With r2SCAN+rVV10, we obtain for Hg₂NpO₄ (C2/c) a density of 9.69 g/cm³, a formation energy ΔEcp relative to the most competing phases of 45 meV atom⁻¹ and an atomization energy per atom of 4.34 eV/atom.